Calculated properties

Q: What does transition-state theory on optB88-vdW//r2SCAN+rVV10 give for the reaction [C4H7O2]* + Hf(NMe2)4 → NMe2* + [C4H7O2]Hf(NMe2)3* (Hf(NMe2)4 = tetrakis(dimethylamido)hafnium) at a full inhibitor layer of butanoic acid (bound by nPrCOOH → C4H7O2* + ½ H2; 6.3 per nm²), less one molecule per cell, on bare Ru(0001) (1.57 nm² cell, gas at 10 Pa) (remark: not checked against measurements; from a constrained structure, not a true saddle; with estimated vibrations)?
A: The log10 of the rate constant from the adsorbed state in s⁻¹ at 250 °C is -48.0.